{"formula": "m-hafnium(IV) oxide", "case": "N_i–H_i center, spin state with total moment 1 μB for defect charge +1 and 0 μB for defect charge 0, metastable form of the defect at charge +1", "xc": "DD-r2SCAN", "remark": "one charge is never the lowest (negative U); such values missed their lab check", "vertical optical emission energy, conduction band to defect, charge +1 before capture [eV]": 2.85, "vertical optical ionization energy, electron to the conduction band, initial charge state 0 [eV]": 6.22}